## NiCd6 [R-3m]
PET-OMat-S (machine-learned potential) results
c11: 81.87 GPa
c12: 60.95 GPa
c13: 39.78 GPa
c33: 73.38 GPa
c44: -1.34 GPa

## Cu₃AsS₂Se₂ [Fmm2], +0.8% equibiaxial strain in (100)
r²SCAN results
a: 7.533 Å
b-axis lattice constant: 7.764 Å
c-axis length: 10.88 Å
ρ: 5.089 g/cm³
⟨d_NN⟩: 2.311 Å
minimum first-shell coordination distance d_min of Se: 2.407 Å

## Nb₂SSeTe₂ [P3m1]
SCAN+rVV10 results
density of states N(E) averaged over approximately E_F ± 0.4 eV: 0.728 states/eV per atom

## KTlO [C2/m], -3.6% strain applied along the [010] axis
PBEsol results
lowest zone-center optical phonon frequency (negative if imaginary): 51.12 cm⁻¹
mean electronic dielectric constant ε_∞: 5.250
orientationally averaged refractive index in the long-wavelength limit: 2.291

## Al₅P₂AsSb₂ [Imm2]
r2SCAN+D3(BJ) results
atomic volume: 24.0 A^3/atom

## VMoSi [Pnma], on the lattice of HfMoSi
HLE17 results
computed energy band gap: 0.00 eV

## Y₃RuGa₃Ge₂ [P6̄2m]
PET-MAD-S 1.6 (machine-learned potential) results
c44: 72.79 GPa
isotropic Poisson ratio (VRH): 0.227
longitudinal wave velocity of the polycrystalline aggregate: 4.792 km s⁻¹
transverse acoustic velocity v_T in polycrystalline form: 2.848 km s⁻¹
Debye characteristic temperature from elastic data: 347.8 K

## MnZn₄Cd₂ [I4/mmm]
r2SCAN+rVV10 results
remark: not the ground state
net magnetization: 0.43 μ_B/atom

## Ru2NiPdSi2 [P4/mmm]
LAK results
density of states N(E) averaged over approximately E_F ± 0.2 eV: 0.705 states/eV per atom

## Mg₂Cd₅Te₇ [R3m], under biaxial strain of +2.25% in the (0001) plane, other dimensions fixed
PET-MAD-S 1.6 (machine-learned potential) results
ΔE vs. the undeformed cell: 8.739 meV/atom
⟨σ_∥⟩ (tension positive): 1.738 GPa

## ZrTeS₂ [Pm]
r2SCAN+D3(BJ) results
a: 5.482 Å
b-axis lattice constant: 3.758 Å
c-axis length: 9.410 Å
ρ: 4.887 g/cm³
⟨d_NN⟩: 2.479 Å
conventional unit-cell parameter β: 97.33 deg

## SrTa₇O₉ [P4/mmm]
MACE-MPA-0 (machine-learned potential) results
bulk elastic modulus: 198 GPa

## C14H14N4O6 [P-1], +3% uniaxial strain along [100]
r2SCAN+D3(BJ) results
⟨ε_⊥⟩: -0.813 %

## LaMnIn₅ [P4/mmm], +0.5% equibiaxial strain in (100)
PBEsol+DMFT results
computed energy band gap: 0.00 eV

## Nb₂C [P3̄m1]
HSE06 results
computed energy band gap: 0.00 eV
expt.: NbC0.5 (alloy, orthorhombic): band gap = 0 eV (a metal, no gap)

## Sn₃Te [I4̄]
PBEsol results
density of states N(E) averaged over approximately E_F ± 0.4 eV: 0.543 states/eV per atom

## Zr8W [I4/mmm]
PBEsol results
lowest zone-center optical phonon frequency (negative if imaginary): -43.09 cm⁻¹

## Cs₂PbO₂ [P1̄]
PBEsol results
formation energy per atom: -1.26 eV atom⁻¹

## LuIn₂BiTe₄ [P2/m]
PBEsol results
remark: without LO-TO splitting
ω_max(Γ): 128 cm⁻¹

## MgCd₂Hg₂Se₅ [C222₁]
B3PW91 results
remark: doubtful: it includes the strain energy of another functional's geometry
relative energy E_rel (reference: I4̄m2 ordering): 1.563 meV/atom

## AlNi₂Cu₅ [C2/m], external pressure of 20 GPa
EAM (force field) results
atomic volume: 10.6 A^3/atom

## Ga₄Al₃P₂As₅ [Imm2]
r²SCAN results
m_e*: 0.23 mₑ

## YAlCl₆ [C2], -1% equibiaxial strain in (001)
rev-vdW-DF2 results
atomic volume: 25.3 A^3/atom

## PbSrPBr [R3m], using the BaSrPBr cell parameters
PBEsol results
shear modulus (VRH average): 10.62 GPa
E_VRH: 25.33 GPa
c11: 41.46 GPa
c12: 9.34 GPa
c13: 6.26 GPa

## La₃ZnO [Pm3̄m]
PBEsol results
formation energy per atom: -1.27 eV atom⁻¹

## ScGe₂SbTe₅ [P3m1], external pressure of 2 GPa
r2SCAN+rVV10 results
remark: doubtful: the gap is so narrow that the bands may be inverted
m_e*: 0.13 mₑ

## RhCuAl₂ [P4/mmm]
r²SCAN results
density of states N(E) averaged over approximately E_F ± 0.2 eV: 0.277 states/eV per atom
avg. Fermi velocity v_F: 7.619 10⁵ m/s

## 15R-SiC, +1.5% [112̄0]/[11̄00] shear strain
r2SCAN+D4 results
m_e*: 0.35 mₑ
expt.: unstrained SiC (15R, R3m): electron mass = 1 m_e

## Ta8W [I4/mmm]
r²SCAN results
a: 9.892 Å
c-axis length: 3.281 Å
ρ: 16.88 g/cm³
⟨d_NN⟩: 2.822 Å

## Hg₂SeTe [Pmmn]
SevenNet-l3i5 (machine-learned potential) results
formation energy per atom: -0.05 eV atom⁻¹

## VSn₂ [Fddd]
r²SCAN results
density of states N(E) averaged over approximately E_F ± 0.4 eV: 0.641 states/eV per atom

## Nb2Ru5Al [Pmmm]
MS-B86bl results
remark: doubtful: it includes the strain energy of another functional's geometry
formation energy per atom: -0.28 eV atom⁻¹